Simulation summary

Y2Pd6B (R-3m)
functional: r2SCAN+SOC
remark: doubtful: it includes the strain energy of another functional's geometry
formation energy per atom: -0.86 eV/atom

WAl5 intermetallic (P6322, #182), point defect La_W, 25% La
functional: HSE06
density of states within about 0.4 eV of the Fermi energy: 0.243 states/eV per atom

HfTiS2Se2 (Pm, #6), nanosheet, 1 layer
functional: r2SCAN+D3(BJ)
ionisation energy: 5.82 eV

KGeNO (Pca21), (100) surface, 11.5 Å film
functional: HSE06
ionisation energy: 5.46 eV

Ru2CoAl3 (Fmmm), Pt substituting for Al (next to 2 Co and 6 Ru), 1 in 12
functional: SCAN+rVV10
density of states within about 0.4 eV of the Fermi energy: 0.497 states/eV per atom

δ-Al3Ni2 (P-3m1), Mo substituting for Al (6-fold site), 1 in 18
functional: mBEEF
density of states within about 0.4 eV of the Fermi energy: 0.358 states/eV per atom

Sc4CNO2 (100) (I4/mmm, #139), 11.2 Å film
functional: vdW-DF-C09
remark: doubtful: it includes the strain energy of another functional's geometry
γ_surf: 1.52 J m-2

Ta2NiAl3 intermetallic (R-3m, #166)
functional: AM05
density of states within about 0.4 eV of the Fermi energy: 0.567 states/eV per atom

MgAgCu (P4/nmm)
functional: PBEsol
density of states within about 0.4 eV of the Fermi energy: 0.286 states/eV per atom

HgMoO4 (C2/c)
functional: DD-RSH-CAM
calculated largest energy gap near the Fermi level: 4.269 eV
calculated gap between the highest occupied and lowest unoccupied levels: 4.269 eV

lithium copper titanium sulfide (Li2Cu2TiS4) (I-42m, #121), (001) slab, 5.6 Å film
functional: HISS
remark: doubtful: it includes the strain energy of another functional's geometry
γ_surf: 0.40 J m-2

Sr2HgAsSb (Cmc21, #36)
functional: PBEsol
formation energy per atom: -0.88 eV/atom

Hg2Zn3S3Se2 (R3m), neutral Se-on-S antisite (site 1 of 3), 40-atom cell, from the pure elements
functional: r2SCAN
formation energy E_f: 0.11 eV

Ba2CN2Br2 (010) (C2/m, #12), 4.6 Å film
functional: r2SCAN+SOC
calculated direct gap E_g,dir: 3.670 eV

YZr2Ga intermetallic, (110) surface slab, about 8 Å thick (on the ordered crystal's own axes), with Ti for the outermost Zr
functional: HSE06
remark: doubtful
workfunction: 3.33 eV

Mg6Sn5Bi intermetallic (Immm, #71), (001) slab, 21.7 Å film
functional: r2SCAN+D3(BJ)
γ_surf: 0.67 J m-2

Cd5ZnSe6 (P31m), (10-10) surface, 19.1 Å film
functional: HSE06
calculated direct gap E_g,dir: 2.022 eV

Sc3Zn2Ga (P-3m1), Zr substituting for Sc (8-fold site), 1 in 18
functional: PBEsol
density of states within about 0.4 eV of the Fermi energy: 0.720 states/eV per atom

Y3Sc3RhPbSi (P-6, #174)
functional: PET-OMAD-S (machine-learned potential)
formation energy per atom: -0.65 eV/atom

Zr2TiCo3Cu6 intermetallic (Fmmm, #69)
functional: LDA
density of states within about 0.4 eV of the Fermi energy: 0.397 states/eV per atom

TiTaWAl intermetallic (P4mm, #99), (110) slab, 9.2 Å film
functional: LDA
workfunction: 5.00 eV

InClBr2 (P1), Se substituting for Cl (site 2 of 2), 1 in 8
functional: LDA
cell spin magnetic moment: 1 μ_B
maximum spin magnetic moment on a single atom: 0.889 μ_B

D022 TaNi3 (100) (I4/mmm, #139), 5.4 Å film
functional: PBEsol
calculated energy band gap: 0.00 eV

In3GaP2Sb2 (Pm)
functional: r2SCAN+D3(BJ)+SOC
density of states within about 0.4 eV of the Fermi energy: 0.076 states/eV per atom

AuCuTeSe3 (P21/m), Bi substituting for Te, 1 in 8
functional: PET-MAD-S 1.6 (machine-learned potential)
substitution energy E_sub: 0.77 eV

Ti4CoIr3 (Cmmm)
functional: PBEsol+DMFT
calculated energy band gap: 0.00 eV

rubidium gold oxide (RbAuO) (I4/mmm, #139)
functional: HSE06
lattice constant a: 10.04 Å
unit-cell edge length c: 5.882 Å
density ρ: 6.683 g/cc
⟨d_NN⟩: 2.314 Å
average distance between Rb and its 4 nearest neighbours: 2.922 Å

Sc3TaNb2C6 (C2/m), neutral Nb-on-Sc antisite (site 2 of 2), 36-atom cell, from the pure elements
functional: HSE06
remark: doubtful: it includes the strain energy of another functional's geometry
formation energy E_f: -0.36 eV

Cu2SiO3 (Cmc21, #36), point defect Al_Si, 1 in 6
functional: PBEsol
substitution energy E_sub: 0.32 eV

Zn3SSe2 (Cc), (010) surface, 17.6 Å film
functional: HSE06
conduction band minimum below the vacuum level: 3.58 eV

CoAuIn intermetallic (Imma, #74)
functional: PBEsol
volume per atom: 17.9 Å³ per atom

AlB2-type titanium diboride (P6/mmm, #191), point defect Rh_Ti, 1 in 8
functional: TPSS
density of states within about 0.4 eV of the Fermi energy: 0.236 states/eV per atom